- complex of added hydrogen and a trivalent silicon center (back-bonded to three C) near the interface in SiO2-covered 4H-SiC(1-100), Δz = 0.4 Å into 4H-SiC from interface 2: HSE (remark: one site in one model; a lower structure may be missing; the defect moves or rebonds away from this site; this method missed its lab check) position of the +1/0 charge transition level relative to the valence-band maximum of 4H-SiC 0.18 eV